| Crystal | Symmetry | Case | Functional | Remark | Result |
|---|---|---|---|---|---|
| cobalt gallium germanide Co4Ga3Ge | Im-3m | (110) surface plane | DFT (r2SCAN) | on the CoGa side of (110), next to Co and Ga | barrier to splitting gaseous N2 in r2SCAN 2.39 eV; barrier to splitting adsorbed N2 in r2SCAN 2.97 eV; transition-state energy for splitting N2 in r2SCAN 2.393 eV; energy of N2's fragments side by side in r2SCAN 1.12 eV |
| thallium lead telluride Tl2Pb2Te3 | C2/c | (310) surface plane | r2SCAN+rVV10 | perhaps lowered by a distortion | surface energy 0.34 J/m2 |
| indium titanium oxide In2Ti2O7 | Pnma | without spin polarization | DFT (r2SCAN) | - | volume 11.2 Å³/atom |
| scandium indium titanium sulfide Sc15In16TiS48 | P1 | - | HSE06+D3 | the magnetic order is undecided | net moment 0.01 μB/atom |